DFT results

r²SCAN+rVV10 predicts that a top Sn atom (originally bonded to 6 F) carrying 3 CF3COO (the surface has 3 F fewer) on SnF4(001) (1.65 nm² cell) (remark: a state may be metastable) has a Bader charge of the Sn atom of 2.68 e, a Σq_Bader over the ligands of -1.80 e, a Δz(Sn), outward positive of 1.15 Å, a shortest bond length between the Sn atom and the surface of 2.14 Å and a number of unbroken bonds between the Sn atom and the surface of 4.